Ag₅Al in No. 59, neutral V_Ag (site 2 of 3), simulation box of 24 atoms / AM05 / N(E) within ~0.4 eV of EF 0.306 states/eV per atom
Nb6RuIn in Pm-3, Ir substituting for Ru, 1 in 4 / HSE06 / N(E) within ~0.4 eV of EF 0.593 states/eV per atom
RhCoNiAl₃ in No. 156, In_Al (next to 6 Al, 3 Co, 2 Ni and 3 Rh), x_In = 5.56% / MS-B86bl / N(E) within ~0.4 eV of EF 0.321 states/eV per atom / electron spin polarization in an energy window around EF 24.09 % / largest atomic spin magnetic moment 1.097 Bohr magnetons
Ta₅Si₃N in No. 193 / HISS / N(E) within ~0.4 eV of EF 0.270 states/eV per atom
Sc2C in P-3m1, N substituting for C, 1 in 9 / LDA / N(E) within ~0.4 eV of EF 0.884 states/eV per atom
Sc₄AgCu₂Zn in No. 166, Pt_Cu, 1 of 8 replaced / BEEF-vdW / N(E) within ~0.4 eV of EF 0.925 states/eV per atom
Sr6PtBi2 in P-62m, K substituting for Sr (11-fold site), 1 in 18 / rMS-RPBEl / N(E) within ~0.4 eV of EF 0.594 states/eV per atom
WMoGeSi₃ in No. 123, Nb_W (next to 2 Ge and 8 Si), 1 of 8 replaced / r2SCAN+rVV10 / N(E) within ~0.4 eV of EF 0.163 states/eV per atom
Mo₂Ru₃Co₃ in No. 187 / r2SCAN / N(E) within ~0.4 eV of EF 0.842 states/eV per atom
URhGa in No. 189, neutral Uᵢ, simulation box of 27 atoms / r2SCAN / N(E) within ~0.4 eV of EF 1.052 states/eV per atom / electron spin polarization in an energy window around EF 29.97 % / total spin magnetic moment of the cell 13.54 Bohr magnetons / largest atomic spin magnetic moment 1.842 Bohr magnetons
Sc₂Rh₅P₂ in No. 123, neutral Rhᵢ, simulation box of 36 atoms / MGGAC / N(E) within ~0.4 eV of EF 0.434 states/eV per atom
Y₃Pt₂AgIn₃ in No. 157 / PBEsol / N(E) within ~0.4 eV of EF 0.497 states/eV per atom
TaWN2 in Cmc21, Bi substituting for Ta, 1 in 8 / optB86b-vdW / N(E) within ~0.4 eV of EF 0.366 states/eV per atom
Au₅Ag₂ in No. 2 / HSE06 / N(E) within ~0.4 eV of EF 0.229 states/eV per atom
B2 VRu, Pb_Ru, 1 of 16 replaced / HSE06 (remark: doubtful: the cell isn't fully relaxed) / N(E) within ~0.4 eV of EF 0.872 states/eV per atom
Ca2Ni3CuGa4 in P-4m2 / r2SCAN+rVV10 / N(E) within ~0.4 eV of EF 0.530 states/eV per atom
anti-CdI2-type tantalum hemicarbide, Ir_Ta, x_Ir = 16.7% / PBEsol / N(E) within ~0.4 eV of EF 0.451 states/eV per atom
Hf4ZnN2 in P21/m, neutral N interstitial, 28-atom cell / HSE06 / N(E) within ~0.4 eV of EF 0.213 states/eV per atom
In₄GaAlSb₆ in No. 5, Sn_In (site 1 of 4), x_Sn = 25% / r2SCAN / N(E) within ~0.4 eV of EF 0.388 states/eV per atom
Rb2LiVBr6 in P-3m1, neutral Li interstitial, 30-atom cell / PBEsol / N(E) within ~0.4 eV of EF 0.372 states/eV per atom / electron spin polarization in an energy window around EF 100 % / total spin magnetic moment of the cell 7 Bohr magnetons / largest atomic spin magnetic moment 2.116 Bohr magnetons
SrLaRh₂N₂ in No. 115, C_N, 1 of 8 replaced / mBEEF / N(E) within ~0.4 eV of EF 0.336 states/eV per atom
Hf₂NbTi₂C₅ in No. 166 / HSE06 / N(E) within ~0.4 eV of EF 0.164 states/eV per atom
Sr₃Ag₁₁ in No. 12, Y_Sr (16-fold site), 1 of 6 replaced / HSE06 / N(E) within ~0.4 eV of EF 0.324 states/eV per atom
La2Pd3InSi4 in P-4m2 / rMS-RPBEl / N(E) within ~0.4 eV of EF 0.335 states/eV per atom
Hf3TaAl2C2 in P3m1, neutral Hf vacancy (site 1 of 3), 32-atom cell / PBEsol / N(E) within ~0.4 eV of EF 0.381 states/eV per atom
Ag₂In₆Sn in No. 8, neutral Sn_In (site 6 of 6), simulation box of 27 atoms / r2SCAN / N(E) within ~0.4 eV of EF 0.397 states/eV per atom
La₃Al₂ in No. 127 / r2SCAN+SOC / N(E) within ~0.4 eV of EF 1.123 states/eV per atom
CoPdAs₆ in No. 12 / r2SCAN / N(E) within ~0.4 eV of EF 0.408 states/eV per atom
Co₂AuSi₄ in No. 166, Ge_Si (10-fold site), 1 of 16 replaced / r2SCAN-L / N(E) within ~0.4 eV of EF 0.404 states/eV per atom
Ti3TaAl2N2 in P3m1, neutral Al vacancy (next to 6 Al and 6 Ti), 32-atom cell / PBEsol / N(E) within ~0.4 eV of EF 0.541 states/eV per atom
ScMnGe in No. 129, Cr_Mn, 1 of 8 replaced / PBEsol (remark: doubtful) / N(E) within ~0.4 eV of EF 0.811 states/eV per atom / electron spin polarization in an energy window around EF -9.23 % / total spin magnetic moment of the cell 14.31 Bohr magnetons / largest atomic spin magnetic moment 2.196 Bohr magnetons
Nb₃SnS₆ in No. 182, Ta_Nb (site 2 of 2), 1 of 12 replaced / r2SCAN / N(E) within ~0.4 eV of EF 0.323 states/eV per atom